Calculated properties

compound & symmetry & system & functional & result \\
\hline
Sn₇GeSi₄C₄ & Cm, #8 & - & LAK & density of states within about 0.4 eV of the Fermi level 0.299 states/eV per atom \\
monoclinic Cr₃Te₄(001) & - & film thickness 12.3 Å & DFT (PBE) & density of states within about 0.2 eV of the Fermi level 0.452 states/eV per atom; spin polarisation near the Fermi level 87.06 %; largest spin moment on one atom 3.351 μB \\
Sc₄InN₅ & R3̄m, #166 & - & MACE-MPA-0 (machine-learned potential) & energy of formation -1.5 eV per atom \\
Be₂Cd₄ZnHgSe₈ & Cm, #8 & - & DFT (PBE) & energy of formation -0.5 eV per atom \\